First-principles data

At the B3LYP-D4/C-PCM level, the first intermediate in the aqueous cleavage of the Hf-O bond of Hf(OH)3-OHf(OH)3 (a cluster model of HfO2) by F⁻ (1 further explicit water, etchant at 1 mol/L, a path on which the metal first binds the new group; at this point: with the bond whole and a new group other than water on the metal) shows a r(Hf–O_leaving) of 1.992 Å, a length of the new Hf-F bond of 2.034 Å and a bond angle between the newly attached and departing groups of 95 deg.
At the ωB97X-D3(BJ) level, the gas-phase reaction Hf(CH3O)(MeCp)2(CH3) + HOSiH2OSiH2OH → Hf(OSiH2OSiH2OH)(CH3O)(MeCp)(CH3) + MeCpH (second reactant: a molecular model of a pair of neighbouring silanols; surface modeled: silica; MeCpH: 1-methylcyclopentadiene) (remark: the new group bends back onto the metal, which a surface may not allow) shows a distance between the newly bonded Hf and O atoms in the first product of 1.99 Å, a first-product Mayer bond order for the newly created Hf–O bond of 0.90 and a Hirshfeld atomic charge of hafnium in product 1 of 0.68 e.